Computed values

[r2SCAN shifted to the HSE06 gap] CeRhSe3 (space group Pnma): refractive index n (λ → ∞) = 4.09, ε_∞ = 16.7, refractive index at a wavelength of 589 nm = 3.79, long-wavelength refractive-index anisotropy = 0.609, birefringence at 589 nm = 0.514, absorption threshold for vertical transitions at α = 1 μm⁻¹ = 0.92 eV
[r2SCAN shifted to the HSE06 gap] Cu6Hg3Sb4S12 (space group R3): refractive index n (λ → ∞) = 3.22, ε_∞ = 10.4, refractive index at a wavelength of 589 nm = 3.90, long-wavelength refractive-index anisotropy = 0.016, birefringence at 589 nm = 0.236, absorption threshold for vertical transitions at α = 1 μm⁻¹ = 1.14 eV
[r2SCAN shifted to the HSE06 gap] LaCe2CuN4 (space group Cmcm): refractive index n (λ → ∞) = 3.17, ε_∞ = 10.1, refractive index at a wavelength of 589 nm = 4.09, long-wavelength refractive-index anisotropy = 0.051, birefringence at 589 nm = 0.159, absorption threshold for vertical transitions at α = 1 μm⁻¹ = 1.88 eV
[r2SCAN shifted to the HSE06 gap] AlCuF6Na (space group P-31c): refractive index n (λ → ∞) = 1.38, ε_∞ = 1.91, refractive index at a wavelength of 589 nm = 1.39, long-wavelength refractive-index anisotropy = 0.047, birefringence at 589 nm = 0.050, Abbe number = 94
[r2SCAN+rVV10 shifted to the HSE06 gap] H2Rb2S4Th (space group C2/m): refractive index n (λ → ∞) = 2.00, ε_∞ = 3.99, refractive index at a wavelength of 589 nm = 2.07, long-wavelength refractive-index anisotropy = 0.134, birefringence at 589 nm = 0.172, Abbe number = 17
[r2SCAN+rVV10 shifted to the HSE06 gap] Ge(SO4)2 (space group C2/m): refractive index n (λ → ∞) = 1.66, ε_∞ = 2.75, refractive index at a wavelength of 589 nm = 1.67, long-wavelength refractive-index anisotropy = 0.138, birefringence at 589 nm = 0.144, Abbe number = 67
[r2SCAN+U shifted to the HSE06 gap] FeMn3O16P4 (space group Cm): refractive index n (λ → ∞) = 1.87, ε_∞ = 3.51, refractive index at a wavelength of 589 nm = 1.94, long-wavelength refractive-index anisotropy = 0.101, birefringence at 589 nm = 0.123, Abbe number = 13
[r2SCAN+U+rVV10 shifted to the HSE06 gap] BaCl4Co (space group I41/amd): refractive index n (λ → ∞) = 1.66, ε_∞ = 2.76, refractive index at a wavelength of 589 nm = 1.69, long-wavelength refractive-index anisotropy = 0.033, birefringence at 589 nm = 0.035, Abbe number = 40
[r2SCAN shifted to the HSE06 gap] N3SrW (space group P1): refractive index n (λ → ∞) = 2.65, ε_∞ = 7.01, refractive index at a wavelength of 589 nm = 3.02, long-wavelength refractive-index anisotropy = 0.276, birefringence at 589 nm = 0.645, absorption threshold for vertical transitions at α = 1 μm⁻¹ = 2.22 eV
[r2SCAN shifted to the HSE06 gap] NaLiTlSb (space group F-43m): refractive index n (λ → ∞) = 5.50, ε_∞ = 30.3, refractive index at a wavelength of 589 nm = 2.33, absorption threshold for vertical transitions at α = 1 μm⁻¹ = 0.90 eV, theoretical excess of the optical onset over the energy gap = 0.18 eV, absorption threshold for vertical transitions at α = 10 μm⁻¹ = 1.17 eV
[r2SCAN+rVV10 shifted to the HSE06 gap] C8H2O3Br2 (space group P-1): refractive index n (λ → ∞) = 1.90, ε_∞ = 3.62, refractive index at a wavelength of 589 nm = 1.99, long-wavelength refractive-index anisotropy = 0.560, birefringence at 589 nm = 0.665, Abbe number = 13
[r2SCAN shifted to the HSE06 gap] AlH2Rb (space group Pnma): refractive index n (λ → ∞) = 2.16, ε_∞ = 4.64, refractive index at a wavelength of 589 nm = 2.84, long-wavelength refractive-index anisotropy = 0.671, birefringence at 589 nm = 2.057, absorption threshold for vertical transitions at α = 1 μm⁻¹ = 1.81 eV